Calculated properties

We ran SevenNet-0 (machine-learned potential) on ordered V3Sn0.5Si0.5 (space group Pm-3) and found that its bulk modulus B is 165 GPa.
We ran PBEsol on Ti2SiMoC4 (space group P3m1) and found that its bulk modulus B is 197 GPa.
When GdGaO3 (space group Pm-3m) is calculated with MACE-MPA-0 (machine-learned potential), the bulk modulus B is 185 GPa.
When ZrTa3 (space group Fm-3m) is calculated with HSE06, the bulk modulus B is 164 GPa.